At the r²SCAN+rVV10//rev-vdW-DF2 level, the reaction SiH2Br2* → SiH2Br* + Br* on Si-terminated TaSi2(10-12) (remark: not checked against measurements) shows a Δ$_{r}$E for separately adsorbed species of -0.91 eV.
At the DFT-r2SCAN level, boron in an interstitial position (B$_{\mathrm{i}}$) in baddeleyite-type hafnium oxide (charge -1, C1 symmetry, local vibrational mode: the only one, mainly a stretch of O-B) (remark: its lab check passed, but had no case like this) shows a Δω$_{harm}$ (¹¹B→¹⁰B at defect B) of 33.4 cm^-1 and a ¹⁶O → ¹⁸O isotope shift of the harmonic frequency for an O atom 1.40 Å from the defect B atom of -21.9 cm^-1.
At the rev-vdW-DF2 level, atomic F adsorbed on Mo(110), with half a layer of O in threefold hollows (2×1) (surface coverage 0.89 /nm²) (remark: not checked against measurements) shows an adsorption energy, defined as E(adsorbate/surface) − E(surface) − E(free adsorbate) of -4.92 eV and an E$_{ads}$ (vs. ½ F$_{2}$) of -3.74 eV.
At the PBE0-D3(BJ)/SMD//B3LYP-D4 level, the aqueous cleavage of the Ga-O bond of Ga(OH)2(H2O)-OIn(OH)2(H2O) (a cluster model of an oxide of In, Ga, Zn or Sn, such as IGZO or ITO) by F⁻ (microsolvated by 3 extra waters, 1 mol/L etchant, metal binds the entering ligand first) (remark: this method missed its lab check; the change with temperature is unreliable; the metal has fewer neighbors than in many solids, so may react far more easily than its film; the metal may hold too few waters; ωB97M-V's barriers on metals are below measured ones; forms with a further bridge, which can be much lower, were left out) shows a per-bond log10 TST rate (rate in s⁻¹) for 1 M etchant at T = 80 °C of 8.0.
At the transition-state theory on r²SCAN+rVV10 level, MoO2Cl2 adsorbed on a full inhibitor layer of benzotriazole (bound by benzotriazole + NH2* → C6H4N3* + NH3; 3.4 per nm²) on amorphous Si$_{3}$N$_{4}$ with 4.3 NH$_{2}$ and 4.3 NH per 100 Å² of surface (surface cell area 1.16 nm², p = 10 Pa) (remark: not checked against measurements; one patch of a glass that a learned potential made; the slab has a lower form; with estimated vibrations) shows a log₁₀ of the equilibrium fractional surface coverage of the undissociated molecule at 400 °C, reactions excluded of -7.5.
According to DFT-HSE06, the manganese–gallium complex (Mn$_{\mathrm{i}}$–Ga$_{\mathrm{Si}}$) in silicon (Si) (energetically preferred configuration in each charge state) has a change in defect formation energy at -1.5% volumetric strain under hydrostatic deformation, charge state 0 of 90 meV, a change in defect formation energy at +1.5% volumetric strain under hydrostatic deformation, charge state 0 of -88 meV, a formation energy relative to the unstrained crystal at -2% biaxial strain in the (001) plane, most stable orientation, defect charge 0 of 117 meV, a formation energy relative to the unstrained crystal at +2% biaxial strain in the (001) plane, most stable orientation, defect charge 0 of -194 meV, a formation enthalpy change of the defect in charge state 0 with uniaxial loading along [110] to -1% strain, preferred orientation of 22 meV and a formation enthalpy change of the defect in charge state 0 with uniaxial loading along [110] to +1% strain, preferred orientation of -42 meV.
At the r²SCAN with semicore states level, an O atom (bonded to 1 In, 1 Ga and 1 Zn at 1.83 to 2.14 Å) in low-density a-InGaZnO$_{4}$ (ρ = 4.75 g/cm³) (non-defective cell, melt-quench realization 4) (remark: such values missed their lab check; a learned potential made the glass) shows a ¹⁷O C_Q of 5.04 MHz.
According to ωB97X-D3(BJ), the gas-phase oxidative addition IrCp + H2 → IrH2Cp has a standard entropy of activation at 298 K (p° = 1 bar) on the triplet surface with respect to infinitely separated reactants of -73.5 J/(mol K) and a zero-point correction to the triplet barrier height measured from the separated reactants of 3.5 kJ mol⁻¹.
According to rev-vdW-DF2, one Ge atom filling a single Ti vacancy 4.0 Å beneath the Al-terminated (110) facet of Al$_{3}$Ti (off-site relaxation of Ge) has a z(Ge) − z(top atoms of clean surface) of -2.63 Å, a Δr(Ge) relative to the lattice site of 1.40 Å, a distance between Ge and the closest Al atom of 2.58 Å, a distance between Ge and the closest Ti atom of 2.99 Å, a Ge Bader charge of -1.38 e and a largest shift in a host atom's position of 1.06 Å.
According to DFT-r2SCAN, an N dangling bond (backed by two Si) near the interface of nitrided SiO2 on Si(110) (0.3 Å into the amorphous SiO2 from interface 2, total charge +1, reaction: N-H + H in a bond of the channel → bare N + H2) (remark: one path at one site in one model; not checked against measurements) has a reaction energy (negative = exothermic) of 0.40 eV.
According to PBE0-D3(BJ)//ωB97X-D3(BJ), the gas-phase dissociative ionization e⁻ + TiCl4(NMe3) → TiCl4⁺ + NMe3 + 2 e⁻ (remark: not checked against measurements) has a thermochemical threshold E$_{th}$(0 K) of 11.85 eV.
According to r²SCAN on HSE06 geometries, a vacancy of Hf next to a vacancy of O in HfSiO4 (I41/amd) (charge -3, spin 1/2, about Cs symmetry, nucleus: Si with 3 O at 1.63 Å, with the most spin) (remark: the isotropic part lacks core polarization) has a ²⁹Si Fermi contact term of -855 MHz and an axial component b of the ²⁹Si hyperfine tensor (A∥ = a + 2b) of -52.3 MHz.